Calculated properties

r²SCAN with HSE06 band edges gives N on O's site in V2O5 (Cc) (site 4a at 0.33 0.5 0.32) (remark: further charges may be stable) a ZPL (h⁺ capture at q = -1) of 1.56 eV, a reorganisation energy λ for hole capture by a centre of charge -1 of 0.84 eV, an average phonon energy for hole capture in charge state -1 of 69 meV, a lower bound on the HR factor for hole capture at charge -1 of 12.2, a classical barrier ΔEb for non-radiative hole capture in the -1 charge state of 0.15 eV and a vertical emission energy for radiative hole capture by the -1 state of 0.72 eV.